DFT results

1. hydroxylated wurtzite ZnO(0001), with 5.6 bridging OH per nm², reaction O-ZnEt* + OH → O-Zn(OH)* + Et (ligand's substitution by a radical; following O-H* + ZnEt2 → O-ZnEt* + C2H6; the grafted Zn is bonded to one O and one OH of the surface), 1.08 nm² cell: r2SCAN+rVV10 (remark: the polar slab has an unscreened field; the surface has already gained unpaired spins) zero-point correction to the adsorption energy before reaction 0.12 eV
2. O at the coincidence interface of Ir(111) with β-Si3N4(0001), one solute atom per 1.60 nm², matched at 25:3 surface cells, rotated by 30°, Si3N4 strained by 3.2% and 3.2%: r2SCAN (remark: not checked against measurements; an idealized interface, with no sites tried inside the Si3N4) free-surface segregation energy from a substitutional site in bulk Ir (negative if bound) (solute on the Ir fracture surface) -3.73 eV
3. OH-terminated amorphous Al2O3 (7.2 OH nm⁻²), (dimethylamino)dimethyl(3,3,3-trifluoropropyl)silane adsorbed, 1.11 nm² supercell: r2SCAN+rVV10 (remark: one patch of a glass that a learned potential made; the slab has a lower form) shortest distance from the molecule's N to the surface's Al 2.13 Å, elongation of the molecule's most stretched Si-N bond on adsorption 6 %, net Bader charge of the adsorbed molecule 0.00 e
4. NiScGe (Pnma), after r2SCAN structural relaxation, unit cell with b < a < c: PBEsol ballistic conductance per area (across the (001) plane) 0.312 ×10¹⁵ S/m², ballistic conductance per area (across the (100) plane) 0.420 ×10¹⁵ S/m², ballistic conductance per area (across the (010) plane) 0.610 ×10¹⁵ S/m², ballistic conductance per area (across the (110) plane) 0.553 ×10¹⁵ S/m², ballistic conductance per area (across the (101) plane) 0.385 ×10¹⁵ S/m², ballistic conductance per area (across the (011) plane) 0.556 ×10¹⁵ S/m²
5. reduced-density amorphous InGaZnO4 (ρ = 4.75 g cm⁻³), Zn atom (neighbours O at 1.86, 1.89 and 1.90 Å; nearest metal Ga at 2.96 Å), defect-free, melt-quenched sample 2: r2SCAN ΔSCF (remark: not checked against measurements; a learned potential made the glass) core-level Zn 2p binding-energy shift (relative to its element's mean in the defect-free film) 0.75 eV
6. freestanding (001)-oriented tetragonal HfO2 (P42/nmc) thin film with a thickness of 4 cation layers, planes indexed using lattice constants 3.6, 3.6, 5.2 Å, after adsorption of 2 H2O on each face of the 25 Å² cell: PBEsol on r2SCAN+rVV10 geometries (remark: the same calculation in r2SCAN+rVV10 missed its lab check; the film left that phase as it relaxed, and what it became depends on the search) energy change from the bare film (per H2O taken up, negative if favorable) -1.417 eV
7. solid Cu(C9H27Si4)(C5H8N2) (C9H27Si4 has SMILES C[Si](C)(C)[Si-]([Si](C)(C)C)[Si](C)(C)C, C5H8N2 has SMILES Cn1[c-][n+](C)cc1), molecular solid crystallizing in C2/c, primitive cell containing 4 formula units: r2SCAN+rVV10//rev-vdW-DF2 (remark: the same calculation in rev-vdW-DF2 missed its lab check on differences between like compounds) static sublimation energy (no vibrations) 142.8 kJ/mol, sublimation enthalpy at 298 K (estimated as the static energy minus 2RT) 137.9 kJ/mol
8. surface reaction CH2C(ads) + O(ads) → CHC(ads) + OH(ads) on Ir(111): harmonic transition-state theory on rev-vdW-DF2 (remark: this method missed its lab check on barriers) log10 of the forward rate constant in s⁻¹ (200 °C, per site at unit coverages) -2.4, log10 of the forward rate constant in s⁻¹ (300 °C, per site at unit coverages) 0.4, log10 of the forward rate constant in s⁻¹ (400 °C, per site at unit coverages) 2.3, log10 of the backward rate constant in s⁻¹ (300 °C, per site at unit coverages) 7.5
9. diamond cubic silicon, cobalt at a substitutional site (CoSi), charge-neutral, 1 unpaired spin: r2SCAN + T-matrix and Boltzmann transport (remark: this method missed its lab check; leaves out scattering by the defect's spin or reorientation; rough, as it's largely extrapolated to long waves; rough, as its electronic state depends on the k-points) lattice thermal conductivity at 300 K (1e21 defects/cm³) 10.7 W/(m K)
10. aluminum phosphide (AlP) (F-43m), Te on P's site at the intrinsic stacking fault on (111), q = +1: HSE06 on r2SCAN geometries (VASP) (remark: not checked against measurements; uncertain by about 0.005 eV from the potential step across the fault) segregation energy (on the site nearest the fault plane, negative if bound, from the side of the polar fault on which the guest's energy is lower) 0.038 eV, segregation energy (on the lowest site near the fault, negative if bound, from the side of the polar fault on which the guest's energy is lower) -0.014 eV
11. gaseous NBr2: PBE0-D3(BJ) N-Br distance (centre to ligand) 1.841 Å, intrinsic atomic orbital charge on the central N -0.41 e, Bader charge on the central N -0.42 e
12. atomic carbon adsorbed on ruthenium (0001): rev-vdW-DF2 (remark: this method missed its lab check) formation energy (against CH4(g) and H2(g)) 1.10 eV